First-principles data

DFT-r2SCAN run on N diffusion along the coincidence interface of Ru(0001) with TiN(001), matched at 16:11 surface cells, rotated by 4.3°, TiN strained by 3.1% and -0.2% (remark: this method missed its lab check; an idealized interface) finished: interstitial N migration energy along [2-1-10] = 1.47 eV, interstitial N migration energy along [01-10] = 1.47 eV
RPBE run on N diffusion along the coincidence interface of Rh(111) with O-terminated α-quartz SiO2(0001), matched at 13:4 surface cells, rotated by 13.9°, SiO2 strained by -1.5% and -1.5% (remark: the same calculation in r2SCAN missed its lab check; an idealized interface; some host atoms leave their sites in the lowest form) finished: interstitial N migration energy along [-101] = 0.93 eV, interstitial N migration energy along [1-21] = 0.93 eV